HfVSi2C4 [P3m1, trigonal] | PBEsol+DMFT | largest long-lived d-shell local moment in the paramagnetic state: 0.111 μB | highest instantaneous on-site magnetic moment of the d electrons: 1.662 μB | ratio of the quasiparticle effective mass to the band mass: 1.099
Hf2TiGeC4 [P3m1, trigonal] | r²SCAN | E_f: -0.20 eV per atom
ZrWVN2 [Cc, monoclinic] | r²SCAN | average of the 4 shortest interatomic distances from the V site: 2.077 Å
Fr2K6Te3Se [Fmm2] | r²SCAN | frequency of the lowest Γ-point optical mode (negative values denote imaginary frequencies): 24.50 1/cm | orientationally averaged electronic relative permittivity εr,∞: 3.334 | directionally averaged long-wavelength refractive index: 1.826
Mo2Rh [Fd-3m, cubic] | HSE06 (remark: without LO-TO splitting) | top zone-centre optical mode: 252 1/cm
Pb5SnS2Te4 [Pm, monoclinic], -3.6% equibiaxial strain in (100) | r2SCAN+rVV10 | strain energy per atom: 16.69 meV atom⁻¹ | mean in-plane stress (negative in compression): -2.446 GPa
Mo3SnS7Te [P3m1, trigonal], +0.5% uniaxial deformation along [1-100] | r2SCAN+D3(BJ) (remark: without LO-TO splitting) | top zone-centre optical mode: 447 1/cm
TiCo2Pt [P4/mmm], -2.25% biaxial strain in the (001) plane | EAM (force field) (remark: doubtful: it relaxed to a cell whose proportions differ from the given one's by over 8%) | frequency of the lowest Γ-point optical mode (negative values denote imaginary frequencies): 136.9 1/cm
CaCdZnS3 [Cm, monoclinic] | PET-OMAD-S (machine-learned potential) | frequency of the lowest Γ-point optical mode (negative values denote imaginary frequencies): 50.06 1/cm
Cs5H4F [R-3m] | r²SCAN | hole conductivity effective mass (directional harmonic mean): 1.217 m_e
Bi3AlSe6 [R3m, rhombohedral] | GFN1-xTB (tight binding) | frequency of the lowest Γ-point optical mode (negative values denote imaginary frequencies): 11.17 1/cm
Mg7Se2Te5 [R3m], +5.4% shear strain between [11-20] and [0001] | PBEsol | strain energy per atom: 2.967 meV atom⁻¹ | shear component of the stress tensor: 0.564 GPa
CsNaCdS2 [I-4m2, tetragonal] | PBEsol | average electron effective mass: 0.24 m_e
MoWAu8 [Cmmm, orthorhombic] | HSE06 | average volume per atom: 17.0 Å^3/atom
Sn2Bi2Te5 [P-3m1, trigonal] | LDA | average electron effective mass: 0.13 m_e
Ba2SrW2O9 [R-3m] | r²SCAN | Γ-point frequency of the computational cell's topmost phonon branch: 884.7 1/cm
InAlSi2 [P4/mmm] | r2SCAN-L | average volume per atom: 19.0 Å^3/atom
TaHfS3Se [P3m1, trigonal] | rVV10 | near-Fermi-level density of states (DOS, window half-width ≈ 0.2 eV): 0.435 states/eV per atom | Hill shear modulus: 26.85 GPa | VRH Young's modulus: 66.36 GPa | elastic stiffness coefficient c11: 135.4 GPa | elastic stiffness coefficient c12: 29.25 GPa | elastic stiffness coefficient c13: 12.36 GPa
BSe [P-3m1, trigonal], lattice parameters set to BS values | G0W0+BSE | BSE refractive index at 589 nm: 2.830
CaLaCuGa [F-43m, cubic] | HSE06 | near-Fermi-level density of states (DOS, window half-width ≈ 0.2 eV): 0.549 states/eV per atom | mean Fermi speed: 4.970 10⁵ m/s | Hill shear modulus: 26.62 GPa | VRH Young's modulus: 67.34 GPa | elastic stiffness coefficient c11: 72.83 GPa | elastic stiffness coefficient c12: 35.09 GPa
MoIrPt [I4mm] | PET-OMAD-S (machine-learned potential) | bulk modulus K: 288 GPa
HfPt2Se6 [R-3, rhombohedral] | rVV10 | elastic stiffness coefficient c13: 22.67 GPa | elastic stiffness coefficient c33: 33.20 GPa | elastic stiffness coefficient c44: 12.45 GPa | Voigt-Reuss-Hill Poisson ratio ν_VRH: 0.292
MgLaCuZn [F-43m, cubic], lattice parameters set to MgScCuZn values | SCAN | near-Fermi-level density of states (DOS, window half-width ≈ 0.2 eV): 0.328 states/eV per atom | mean Fermi speed: 5.275 10⁵ m/s
Cd4ZnTe5 [I-4m2, tetragonal] | MS2 (remark: doubtful: it includes the strain energy of another functional's geometry) | E_f: -0.39 eV per atom